Simulation summary

formula	symmetry	case	functional	remark	result
germanium (Ge)	-	S at a substitutional site (SGe), at the measured lattice, charge 0, atom: Ge with 1 S at 2.38 Å and 3 Ge at 2.45 to 2.47 Å, 2.4 Å from the defect	PBEsol ΔSCF on r2SCAN geometries	such values missed their lab check; one k-point can split like atoms by about 0.3 eV; less sure, as charge may have moved towards the hole; r2SCAN's shift here is over 25% off that measured for like bonds	Ge 2p BE shift vs. pristine crystal 0.41 eV
the reaction cyclo[C(CH2CH3)CH2CH2CH2CHCH]* → cyclo[C(CH2CH3)CH2CH2CHCHCH]* + H* on Ru(10-15)	-	-	RPBE//rev-vdW-DF2	-	forward barrier E_a,fwd, referenced to the adsorbed reactant 0.29 eV
amorphous SiO2 bearing 4.1 OH groups per square nanometer	-	Cl atom (bonded to Ta; Cl-Ta 2.33 Å; one of 4 alike) of intact adsorbed TaCl5, coverage 0.69 × 10¹⁴ cm⁻²	r2SCAN ΔSCF on r2SCAN+rVV10 geometries	its lab check passed, but had no case like this; one small patch, and a learned potential made the glass; the surface is metastable, as it has a lower form	Cl 2p3/2 binding energy (referenced to the vacuum level of the adsorbate-free surface, calibrated to one measured line) 204.52 eV
HBr adsorbed on bare bixbyite In2O3(111)	-	coverage 0.56 per nm², reacted: split into Br (on In) and H (on O), 1 Br-H bond opened	r2SCAN+rVV10	not checked against measurements; other products may be lower	reactive adsorption energy relative to the gas-phase molecule (negative = exothermic) -3.06 eV
amorphous HfO2 surface bearing 6.7 OH groups per nm²	-	bis(cyclopentadienyl)dimethylhafnium adsorbed on a full inhibitor layer of bis(dimethylamino)dimethylsilane (bound by SiMe2(NMe2)2 + H* → SiC4H12N* + C2H7N; 1.7 per nm²), less one molecule per cell,, 10 Pa gas pressure, 1.19 nm² cell	transition-state theory on r2SCAN+rVV10	not checked against measurements; one patch of a glass that a learned potential made; with estimated vibrations	log10 θ_mol,eq (fractional, non-reactive) at 250 °C -3.5
amorphous phase of In-Ga-Zn-O with 1:2:1 cation stoichiometry	-	O atom (bonded to 1 In, 1 Ga and 1 Zn; 2.69 Å from the defect) at an O vacancy (charge +2; the missing O was bonded to 3 In; nearest metals In at 2.3 Å, In at 2.5 Å, In at 2.7 Å, Ga at 3.3 Å and Ga at 3.9 Å)	r²SCAN	such values missed their lab check; a learned potential made the glass	¹⁷O quadrupolar coupling constant C_Q 5.73 MHz; EFG tensor asymmetry 0.18
the gas-phase reaction InH3(NH2Me) → InH3 + MeNH2	-	-	CCSD(T)//PBE0-D3(BJ)	-	BDE at 298 K 84.6 kJ/mol
a-InGaZnO4 cooled at a rate of 270 × 10¹² K/s	-	O atom (bonded to 4 In at 2.07 to 2.28 Å), undefected host, quenched structure no. 7	HSE06 on r2SCAN geometries	such values missed their lab check; a learned potential made the glass	¹⁷O quadrupolar coupling constant C_Q 2.84 MHz
ZrO2 in the tetragonal P42/nmc structure with Ba replacing 6.25% of the cations, charge-balanced by vacancies on 3.12% of the O sites	-	Zr30Ba2O62 SQS supercell, one configuration, matched to the polar phase's (111) plane at +2% biaxial strain, own lowest-energy orientation	LDA	the same calculation in r2SCAN+rVV10 missed its lab check; the tetragonal cell is distorted, and is tetragonal only on average	mean strain-clamped static permittivity, electronic plus ionic 41.3; out-of-plane static permittivity at fixed strain, fourfold axis about 55° from the film normal 27.6; minimum principal static dielectric constant (clamped, constant strain) 25.8; ε_2^S (static, ε_1^S ≤ ε_2^S ≤ ε_3^S, principal values) 33.7; largest principal static relative permittivity ε^S 64.4
zinc-blende boron monophosphide	F-43m	V_P, charge state +1, free-carrier scattering neglected, defect concentration 1 × 10²⁰ cm⁻³, T = 300 K, RTA	r2SCAN + T-matrix and Boltzmann transport	this method missed its lab check on dopants that give free carriers; a lower structure may have been missed; this charge state may not be the stable one	phonon frequency at 50% cumulative lattice thermal conductivity 2.9 THz; MFP at the 50% point of the phonon thermal conductivity accumulation function 700 nm
Cl substituting for Ru at the Σ5 (310)[001] symmetric tilt grain boundary in CsCl-type RuAl	-	substituting for Ru 1.2 Å from the boundary plane, one solute atom per 0.84 nm²	r²SCAN	not checked against measurements	energy of the segregated solute minus that of the solute on a substitutional site in bulk RuAl -0.21 eV
β-Ga2O3	C2/m	vacancy of Ga, charge -1, spin 1, on the Ga site with 4 O at a mean 1.84 Å, about C2h symmetry, nucleus: O with 2 Ga at 1.97 to 1.98 Å, with the most spin, mean of 2 alike	r2SCAN on HSE06 geometries	in a test radical the isotropic part was over 25% off the all-electron value	a_iso(¹⁷O) -51.1 MHz; ¹⁷O dipolar hyperfine coupling T (A∥ = a_iso + 2T) -65.2 MHz
AlCl3 on hydroxylated α-Al2O3 (1-102) with 4.1 on-top OH and 4.1 bridging OH groups per nm²	-	molecular adsorption, coverage 0.82 nm⁻²	HSE06-D3//r2SCAN+rVV10	not checked against measurements; partly dissociated, with a bond stretched by over 18%; a bond of the surface opens	adsorption energy relative to ½ Al2Cl6 -2.94 eV
hydrogenated a-SiCN containing 39 atom % H (Si36N22C28H54 supercell)	-	one CO molecule, deepest energy well in a single cell, centered 2.78 Å from the closest atom of the undisturbed matrix, with a closest contact of 2.69 Å between C and H	r2SCAN+rVV10	not checked against measurements; the glass is a bond-switching model; for the intact gas, which may also react with the glass	dissolution energy (referenced to the free gas, negative if favorable) -0.31 eV; vibrational zero-point contribution to the solution energy E_sol 0.03 eV
Zn11Sr	I41/amd	at the r2SCAN equilibrium geometry	r2SCAN + Boltzmann transport with a constant mean free path	not checked against measurements	transverse orbital magnetoresistance Δρ/ρ at Bλ = 100 T nm (averaged over three axes) 3.3 %; transverse orbital magnetoresistance Δρ/ρ at Bλ = 1000 T nm (averaged over three axes) 61 %; orbital Δρ/ρ (B ∥ I, three-axis average, Bℓ = 100 T nm) 1.6 %; orbital Δρ/ρ (B ∥ I, three-axis average, Bℓ = 1000 T nm) 18 %
clean Cu(111)	-	O atom (bonded to C, and to Cu of the surface; accepting an H bond from O) of intact adsorbed hexafluoroacetylacetone (enol), coverage 1.14 × 10¹⁴ cm⁻²	r2SCAN on r2SCAN+rVV10 geometries	-	ground-state Bader charge of O -1.18 e; net Bader charge of the core-ionized oxygen atom, core-hole charge included -0.74 e; core-hole-induced increase in the adsorbate's Bader electron count (overestimates CT) 0.64